According to DFT-HSE06, trigonal Pd₂Cu₇ (0001) (P3̄1m) (12.5 Å film) has an electronic density of states near the Fermi level (within about 0.2 eV) of 0.237 states/eV per atom. According to BEEF-vdW, hexagonal CuIn₆Sb₂ (101̄0) (P6̄2m) (20.4 Å film) (remark: doubtful) has an electronic density of states near the Fermi level (within about 0.2 eV) of 0.442 states/eV per atom. At the vdW-DF2 level, hexagonal Mg₃RuPd₂Sn₃ (101̄0) (P6̄2m) (6.6 Å film) shows an electronic density of states near the Fermi level (within about 0.2 eV) of 0.564 states/eV per atom. According to DFT-r2SCAN, a (100)-oriented film of Ir₄Al (about 9 Å thick ({310} on the underlying cubic axes), with Co for the outermost Ir) has an electronic density of states near the Fermi level (within about 0.2 eV) of 0.786 states/eV per atom, a spin polarization near the Fermi level of -5.84 % and a maximum site-projected spin moment of 2.052 μB. At the DFT-HSE06 level, a (10-10) film of Y4PdZn2Al (about 7 Å thick ({211} on the underlying cubic axes)) shows an electronic density of states near the Fermi level (within about 0.2 eV) of 0.671 states/eV per atom. At the DFT-HSE06 level, rhombohedral La₂BiTe (112̄0) (R3̄m) (9.2 Å film) shows an electronic density of states near the Fermi level (within about 0.2 eV) of 0.464 states/eV per atom. At the r2SCAN+SOC level, the (110) surface of Zr4TiN5 (I4/m) (5.0 Å film) shows an electronic density of states near the Fermi level (within about 0.2 eV) of 0.431 states/eV per atom. At the r2SCAN+SOC level, tetragonal Cr₃Pd₂ (110) (I4/mmm) (5.9 Å film) (remark: doubtful) shows an electronic density of states near the Fermi level (within about 0.2 eV) of 0.971 states/eV per atom, a maximum site-projected spin moment of 3.946 μB and a maximum magnitude of the site-projected orbital moment of 0.027 μB. At the DFT-PBEsol level, a (110)-oriented film of MnAu₂Zn (about 9 Å thick) shows an electronic density of states near the Fermi level (within about 0.2 eV) of 0.476 states/eV per atom, a spin polarization near the Fermi level of -20.95 % and a maximum site-projected spin moment of 4.107 μB. According to DFT-HSE06, tetragonal Ti₃Pd₄ (001) (I4/mmm) (10.2 Å film) has an electronic density of states near the Fermi level (within about 0.2 eV) of 0.712 states/eV per atom. At the HSE03 level, monoclinic V₉W (100) (P2₁/m) (14.0 Å film) shows an electronic density of states near the Fermi level (within about 0.2 eV) of 1.062 states/eV per atom. At the DFT-HSE06 level, tetragonal Pt₄AuCu (101) (P4/mmm) (10.7 Å film) shows an electronic density of states near the Fermi level (within about 0.2 eV) of 0.620 states/eV per atom. According to r2SCAN+SOC, tetragonal LaSnSe (I4/mmm) has an electronic density of states near the Fermi level (within about 0.2 eV) of 0.422 states/eV per atom. According to DFT-PBEsol, a (101)-oriented film of Sr₆Sb₃O₂ (about 15 Å thick (on the ordered crystal's own axes)) has an electronic density of states near the Fermi level (within about 0.2 eV) of 0.596 states/eV per atom. At the r2SCAN+rVV10 level, tetragonal ScFeC₂ (100) (P4/nmm) (8.3 Å film) shows an electronic density of states near the Fermi level (within about 0.2 eV) of 0.281 states/eV per atom, a spin polarization near the Fermi level of 24.88 % and a maximum site-projected spin moment of 2.849 μB. At the vdW-DF3-opt1 level, a two-dimensional crystal of orthorhombic WSnS₄ (Pmmn) (4 layers) shows an electronic density of states near the Fermi level (within about 0.2 eV) of 0.332 states/eV per atom. According to DFT-HSE06, a (101)-oriented film of Pd₄Ag₃ (about 8 Å thick ({771} on the underlying cubic axes), with Zn for the outermost Ag) has an electronic density of states near the Fermi level (within about 0.2 eV) of 0.409 states/eV per atom. According to HISS, tetragonal Rh₃Pt (100) (I4/mmm) (5.7 Å film) has an electronic density of states near the Fermi level (within about 0.2 eV) of 0.772 states/eV per atom. According to DFT-HSE06, Zr4AsN2S (P-6m2) has an electronic density of states near the Fermi level (within about 0.2 eV) of 0.337 states/eV per atom. At the DFT-HSE06 level, monoclinic CaMg₃Zn (010) (P2₁/m) (8.5 Å film) (remark: doubtful) shows an electronic density of states near the Fermi level (within about 0.2 eV) of 0.371 states/eV per atom. At the BEEF-vdW level, the (100) surface of Pd3In2As (Cmc21) (11.6 Å film) (remark: doubtful: the cells may differ in a second way, such as a distortion that only some of them made, so their differences needn't come from the stated change) shows an electronic density of states near the Fermi level (within about 0.2 eV) of 0.551 states/eV per atom. At the DFT (LDA) level, trigonal Sc₃Pt₂ (P3̄m1) shows an electronic density of states near the Fermi level (within about 0.2 eV) of 0.554 states/eV per atom. At the DFT-r2SCAN level, a (100)-oriented film of Y₂Mo₂Ge₂C (about 9 Å thick (on the ordered crystal's own axes), with Nb for the outermost Mo) shows an electronic density of states near the Fermi level (within about 0.2 eV) of 0.533 states/eV per atom. At the DFT-HSE06 level, monoclinic HfNbTi₂C₄ (010) (Cm) (7.8 Å film) shows an electronic density of states near the Fermi level (within about 0.2 eV) of 0.189 states/eV per atom. According to DFT-r2SCAN, the (110) surface of YZr2Ga (Cmcm) (4.2 Å film) (remark: doubtful) has an electronic density of states near the Fermi level (within about 0.2 eV) of 1.318 states/eV per atom. At the DFT (LDA) level, orthorhombic Sr₃MgIn (Cmcm) shows an electronic density of states near the Fermi level (within about 0.2 eV) of 0.681 states/eV per atom. At the v2-sregTM level, Sc5Sb4S (I4/mmm) shows an electronic density of states near the Fermi level (within about 0.2 eV) of 0.276 states/eV per atom. According to MS-PBEl, monoclinic FeAuSb₄ (110) (P2/m) (6.3 Å film) has an electronic density of states near the Fermi level (within about 0.2 eV) of 0.405 states/eV per atom. At the DFT-r2SCAN level, hexagonal Au₃Ag (0001) (P6₃/mmc) (9.6 Å film) (remark: doubtful) shows an electronic density of states near the Fermi level (within about 0.2 eV) of 0.333 states/eV per atom. According to r2SCAN+rVV10, a two-dimensional crystal of monoclinic Zr₃TaSe₇Te (Cm) (1 layer) has an electronic density of states near the Fermi level (within about 0.2 eV) of 0.330 states/eV per atom. According to DFT-PBEsol, Heusler Co₂MnGa has an electronic density of states near the Fermi level (within about 0.2 eV) of 0.567 states/eV per atom, an average vF of 1.995 10⁵ m/s, a spin polarization near the Fermi level of 74.31 % and a maximum site-projected spin moment of 2.573 μB. In the lab, it shows an ordered moment of 3 μB (L21, for Mn). According to DFT-r2SCAN, the (11-20) surface of Mg4Rh2SnGe (P-6m2) (11.0 Å film) has an electronic density of states near the Fermi level (within about 0.2 eV) of 0.413 states/eV per atom.